| compound | symmetry | system | theory | result |
|---|---|---|---|---|
| HfSnS2Se2 | P2/m | +1.5% biaxial strain in the (100) plane | PBE+D3(BJ) | energy relative to the unstrained cell 3.661 meV/atom; mean in-plane stress, positive in tension 1.768 GPa |
| zircon-type VBiO4 | - | under biaxial strain of +2.4% in the (001) plane | DFT (PBEsol) | calculated band gap 2.8 eV |